Simulation summary

- F-43m GaP(110) contacted by Pm-3m LaPd3(100): r2SCAN+rVV10 with HSE06 band edges (remark: this method failed a lab check: a barrier's change between two metals on one substrate) ΦBn 1.40 eV, ΦBp 0.811 eV
- P-6m2 WC(10-10) on Pn-3m Cu2O(110): r2SCAN+rVV10 (remark: this method failed a lab check: work of separation) interface separation energy 1.96 J/m2
- Fm-3m Al(100)/Pm-3m ScF3(100) interface: r2SCAN+rVV10 (remark: this method failed a lab check: work of separation) interface separation energy 0.616 J/m2
- Fm-3m Na2S(111)/P-3m1 CaMg2Sb2(0001) interface: r2SCAN+rVV10 interface separation energy 1.00 J/m2, minimum interfacial distance 2.54 Å, interface dipole -1.75 eV
- Cmce Ba5Sb4(100)/P4/nmm BaHBr(001) interface, lattice match 2: r2SCAN+rVV10 with HSE06 band edges ΔEv (Ba5Sb4 relative to BaHBr) 2.30 eV, ΔEc (Ba5Sb4 relative to BaHBr) -1.06 eV
- trigonal TiNi9Ge2 (P-3m1): r²SCAN atomic volume 11.1 Å³/atom
- (20-21)-oriented hexagonal Ta6CoB2 surface (P-62m), spin-unpolarized: r²SCAN surface energy 2.79 J/m2
- TiO2-terminated cubic perovskite-structured SrTiO3(001) covered by Fe(110): r2SCAN+rVV10 interlayer distance at the interface 2.01 Å
- Fm-3m Pt(111) on Pm-3n V3Ge(100), fit 2: r2SCAN+rVV10 interface separation energy 5.18 J/m2, minimum interfacial distance 2.38 Å, Φ(Pt) − Φ(V3Ge) 2.10 eV
- Ta(110) on ZrO2(101) (tetragonal zirconia structure): r2SCAN+rVV10 with HSE06 band edges ΦBn 1.43 eV
- Fm-3m Cu(111)/Fm-3m TiC(100) interface, lattice match 2: r2SCAN+rVV10 interface separation energy 2.53 J/m2, minimum interfacial distance 1.99 Å, Φ(Cu) − Φ(TiC) 0.437 eV
- Fm-3m LiBr(100) contacted by Cmcm ZrGe2(010): r2SCAN+rVV10 with HSE06 band edges (remark: this method failed a lab check: a barrier's change between two metals on one substrate) ΦBn 2.24 eV, ΦBp 3.89 eV
- tetragonal PtAlSbO6 (P4_2nm): r²SCAN E_form -1.76 eV atom⁻¹
- Si1−xGex (x = 0.75)/Si on a (001) Si0.875Ge0.125 substrate: HSE06 with spin–orbit coupling ΔEc (Si relative to Si0.25Ge0.75) -0.349 eV, ΔEv (Si0.25Ge0.75 relative to Si) 0.728 eV, theoretical Eg(Si0.25Ge0.75) 0.668 eV, theoretical Eg(Si) 1.05 eV
- Ibam SiSe2(010)/I4/mmm Ca4P2O(101) interface: r2SCAN+rVV10 interface separation energy 0.422 J/m2, minimum interfacial distance 3.06 Å, interface dipole 0.786 eV
- Pnnm Pd2B(110)/P2_1/c HfO2(11-1) interface: r2SCAN+rVV10 (remark: this method failed a lab check: work of separation) interface separation energy 0.963 J/m2